Crystal & Symmetry & Functional & G$_{VRH}$ [GPa] & Hill-averaged Young's modulus [GPa] & Single-crystal elastic constant C11 [GPa] & Single-crystal elastic constant C12 [GPa] & Single-crystal elastic constant C13 [GPa] \\
\hline
BaHSI & P6$_{3}$mc & DFT (PBEsol) & 6.26 & 16.92 & 28.60 & 20.11 & 11.70 \\